Simulation summary

a chalcopyrite As2BeSn(001) slab (half a layer of As termination above BeSn, from the bulk band edges) was studied in HSE06, where its electron affinity equals 4.0 eV.
a NNbO3Sr2(001) slab (No. 63) (half a layer of ON termination above Sr2NbO2, from the bulk band edges) was studied in HSE06, where its electron affinity equals 3.8 eV.
Within HSE06, a MnSeO4·5H2O(011) slab (No. 2) (O (out of OH) termination above half a layer of H, H (out of OH) and H, from the bulk band edges) is found to have an electron affinity of 2.8 eV.
an As2CaIn2(10-11) slab (No. 166) (half a layer of Ca termination above As, from the bulk band edges) was studied in r2SCAN+rVV10, where its electron affinity equals 2.8 eV.
Within r2SCAN+rVV10, a LaSe2(100) slab (No. 14) (Se termination above La, from the bulk band edges) is found to have an electron affinity of 4.8 eV.
The (10-1) surface of Sn4Se3S (Pm) (ending in Sn over Se and S, from the bulk band edges) was studied in HSE06, where its electron affinity equals 4.0 eV.
Within r2SCAN, the (010) surface of La4Ga2O9 (P21/c) (ending in 2 Ga over 2 O, half a plane of O, 2 O and 2 La, from the bulk band edges) is found to have an electron affinity of 1.7 eV.
Within r2SCAN+rVV10, a CdMg2Se2Te(100) slab (No. 36) (MgSe termination above MgSe, from the bulk band edges) is found to have an electron affinity of 3.8 eV.
a Ca3Mn2O6(103) slab (No. 139) (Ca termination above 2 O, from the bulk band edges) was studied in r2SCAN+U, where its electron affinity equals 2.1 eV.
The (10-11) surface of CaAl2Ge2O8 (P-3) (ending in O over Al, from the bulk band edges) was studied in r2SCAN, where its electron affinity equals 3.6 eV.
Within r2SCAN+rVV10, the (10-1) surface of CaY2Te2Se2 (P2/m) (ending in half a plane of YSe2 over Te, from the bulk band edges) is found to have an electron affinity of 4.6 eV.
Within HSE06, the (001) surface of CsOH·3H2O (P21/c) (ending in H over H, from the bulk band edges) is found to have an electron affinity of -0.1 eV.
a Ba2MgO7Si2(001) slab (No. 15) (Ba termination above O, from the bulk band edges) was studied in r2SCAN, where its electron affinity equals 1.2 eV.
a zinc-blende GaP(110) slab (No. 216) (GaP termination above GaP, from the bulk band edges) was studied in r2SCAN, where its electron affinity equals 3.7 eV. As measured, it has an electron affinity of 3.45 eV (single crystal, (110) face, cleaved surface, approximate preliminary value, photoemission).
a CuGaSSe(11-1) slab (No. 9) (Se termination above Ga, Se and Ga, from the bulk band edges) was studied in r2SCAN, where its electron affinity equals 4.2 eV.
a F6MgNb(100) slab (No. 12) (half a layer of F termination above 2 F and MgNb, from the bulk band edges) was studied in HSE06, where its electron affinity equals 4.1 eV.
Within r2SCAN, the (110) surface of InGa7As8 (F-43m) (ending in InGa3As4 over Ga4As4, from the bulk band edges) is found to have an electron affinity of 4.4 eV.
Within HSE06, a La2S5Zr(001) slab (No. 62) (3 S termination above S, Zr, La2S, La2S, Zr, S, 3 S and 2 S, from the bulk band edges) is found to have an electron affinity of 4.4 eV.
The (10-12) surface of Sr3Mg2Cu2As4 (P-3m1) (ending in half a plane of Sr over Cu, from the bulk band edges) was studied in r2SCAN, where its electron affinity equals 2.0 eV.
a NaPrTe2(211) slab (No. 227) (half a layer of NaPrTe2 termination above NaPrTe2, from the bulk band edges) was studied in HSE06 (remark: 4f levels left out), where its electron affinity equals 3.5 eV.
Within HSE06, the (010) surface of SrAgAsO4 (Cmcm) (ending in half a plane of O over Ag, from the bulk band edges) is found to have an electron affinity of 4.4 eV.
Within HSE06, the (10-11) surface of KErTe2 (R-3m) (ending in half a plane of K over Te, from the bulk band edges) (remark: 4f levels left out) is found to have an electron affinity of 2.6 eV.
Within r2SCAN, an InS(211) slab (No. 139) (S termination above In, from the bulk band edges) is found to have an electron affinity of 4.4 eV.
a vacancy-ordered double perovskite Cl6Cs2Sn(331) slab (No. 225) (2 Cl termination above CsCl, from the bulk band edges) was studied in r2SCAN+rVV10, where its electron affinity equals 4.5 eV.